DFT results

Cs3BaZrSbTe3 (P21/c) by DFT (r2SCAN) -> density 4.12 g/cm³, cohesive energy of the solid 3.36 eV per atom